DFT results

| formula | symmetry | method | lowest optical phonon at the zone centre (negative if imaginary) [cm⁻¹] |
|---|---|---|---|
| YNi2Zn | #51 | PET-OMat-S (machine-learned potential) | 71.97 |
| Pb2Sn3O8 | #12 | SevenNet-l3i5 (machine-learned potential) | 71.74 |
| YGa3 | #221 | r2SCAN | 76.65 |
| VFe5Al4 | #123 | LDA | 106.3 |